r2SCAN on r2SCAN+rVV10 geometries gives an Al atom (bonded to O and 2 C, and to 2 Ru of the surface) of intact adsorbed AlMe2(OiPr) on bare RuAl(110) surface (θ = 1.00 nm⁻²) (remark: at best metastable, as a reacted form is lower) a Bader charge on Al in the ground state of 2.18 e, a Bader charge of Al with the core hole (hole charge included) of 1.66 e and an adsorbate Bader electron gain in the core-hole state (overstates charge transfer) of 1.27.

r2SCAN on r2SCAN+rVV10 geometries predicts that an Al atom (in C2H6Al; bonded to 2 C, and to 3 N of the surface) of the adsorbed product of the step N-H* + AlMe3 → N-AlMe2* + CH4 on β-Si3N4(0001) termination carrying 6.0 NH2 + 6.0 NH per nm² (θ = 0.67 nm⁻²) (remark: the product may have lower forms) has a Bader charge on Al in the ground state of 2.35 e, a Bader charge of Al with the core hole (hole charge included) of 2.44 e and an adsorbate Bader electron gain in the core-hole state (overstates charge transfer) of 0.43.

r2SCAN on r2SCAN+rVV10 geometries gives a surface Al atom (bonded to 6 Ni and 3 Al, and to F and S of the adsorbate; 0.1 Å above the adsorbate-free surface's top heavy atom) beside reacted SF4 (split into S (on Al and Ni), 2 × F (on Al and Ni) and 2 × F (on Al)) on bare NiAl(110) surface (θ = 1.08 nm⁻²) (remark: other products may be lower) a Bader charge on Al in the ground state of 2.05 e and a Bader charge of Al with the core hole (hole charge included) of 0.97 e.

r2SCAN on r2SCAN+rVV10 geometries gives a surface Al atom (bonded to 6 Al, and to Cl and Zr of the adsorbate; 0.3 Å above the adsorbate-free surface's top heavy atom; one of 2 alike) beside intact adsorbed ZrCl4 on clean (111) surface of aluminum (θ = 0.91 nm⁻²) a Bader charge on Al in the ground state of 0.58 e and a Bader charge of Al with the core hole (hole charge included) of -0.62 e.

r2SCAN on r2SCAN+rVV10 geometries gives a surface Al atom (bonded to 5 O, and to I of the adsorbate; 2.0 Å below the adsorbate-free surface's top heavy atom) beside intact adsorbed HfI4 on amorphous Al2O3 with 7.2 OH per nm² (coverage 0.90 per nm²) (remark: one small patch, and a learned potential made the glass; the surface is metastable, as it has a lower form; a bond of the surface opens) a Bader charge on Al in the ground state of 2.49 e and a Bader charge of Al with the core hole (hole charge included) of 2.77 e.

r2SCAN on r2SCAN+rVV10 geometries predicts that an Al atom (bonded to 3 Cl, and to 3 Ru of the surface) of intact adsorbed AlCl3 on clean (0001) surface of ruthenium (θ = 0.99 nm⁻²) (remark: at best metastable, as a reacted form is lower) has a Bader charge on Al in the ground state of 2.19 e, a Bader charge of Al with the core hole (hole charge included) of 1.64 e and an adsorbate Bader electron gain in the core-hole state (overstates charge transfer) of 1.30.

DFT (r2SCAN) gives an extra Al atom in amorphous SiOCN with 11% H (charge 0, mean over cells) (remark: the glass is a bond-switching model) a Bader charge of aluminum (Al) at the beginning of the diffusion hop of 1.73 e, an initial-state total magnetic moment for migration of 1 μ_B, a nearest-neighbour distance of Al in the initial state of migration of 1.63 Å and an initial-state strain energy of the glass matrix for migration of 7.54 eV.

DFT (r2SCAN) gives the Al_Si–v_O center in quartz (silica) (P3221, trigonal) (charge +1, atom: Al with 3 O at 1.65 to 1.68 Å, part of the defect) a ground-state Bader charge of Al of 2.47 e.